DFT results

When Cs1 I1 K2 O1 (space group P4/mmm, #123) is calculated with PBEsol, the cell volume per atom is 33.0 Å³ per atom. We ran WC on Pt3 Sb1 (space group P63/mmc, #194) (remark: doubtful: it includes the strain energy of another functional's geometry) and found that its E_f is -0.09 eV atom⁻¹. We ran r2SCAN+SOC on TiV2RuN4 (space group P-3m1) and found that its D(E) averaged from about 0.2 eV below to about 0.2 eV above E_F is 0.427 states/eV per atom. We ran PBEsol on Rh2AgZn3 (space group P4/mmm) and found that its in-plane ρλ product is 12.04 10⁻¹⁶ Ω m², its ρ_0λ along c is 21.33 10⁻¹⁶ Ω m², its ν_VRH is 0.322, its longitudinal wave velocity of the polycrystalline aggregate is 4.924 km s⁻¹, its transverse wave speed c_T in a polycrystalline solid is 2.522 km s⁻¹ and its Debye temperature from elastic constants is 351.0 K. We ran HSE06 on Al1 Mg2 Nb1 O6 (space group Fm-3m, #225) and found that its optical absorption threshold at 10 per micron is 5.088 eV, its reflectivity at 589 nm is 11.31 %, its n at 589 nm is 2.013, its imaginary part of the refractive index at 589 nm is 0.000, its n at 193 nm is 2.468 and its imaginary part of the refractive index at 193 nm is 1.458. We ran PET-OMat-S (machine-learned potential) on Al1 As1 Ga1 Sb1 (space group Pmm2, #25) (at 1.5 GPa) and found that its cell volume per atom is 26.1 Å³ per atom. When Al2 Pt1 Ti1 (space group P4/mmm, #123) is calculated with LDA, the D(E) averaged from about 0.2 eV below to about 0.2 eV above E_F is 0.504 states/eV per atom and the average electron speed at the Fermi level is 4.737 10⁵ m/s. When Br6 Ga1 Lu1 Rb2 (space group R-3, #148) is calculated with PBEsol, the lowest ω_opt(Γ) (< 0 if imaginary) is 13.00 1/cm, the average high-frequency dielectric constant is 3.693, the isotropically averaged refractive index n(λ → ∞) is 1.922 and the extraordinary minus ordinary refractive index is -0.037. We ran N12 on half-Heusler TaRhSn (+4.5% biaxial strain in the (001) plane) and found that its computed direct gap E_g,dir is 0.913 eV. When B2 La1 Mo2 N2 Y1 (space group P4mm, #99) is calculated with PET-OMat-S (machine-learned potential), the lowest ω_opt(Γ) (< 0 if imaginary) is 111.0 1/cm. When Mg5S4Se (space group C2/m) is calculated with PET-OMat-S (machine-learned potential) (remark: without LO-TO splitting), the highest-frequency Γ mode without LO–TO splitting is 307 1/cm. When Br4 Cs2 In1 K1 (space group P2/m, #10) (at 6 GPa) is calculated with HSE06, the computed direct gap E_g,dir is 3.244 eV.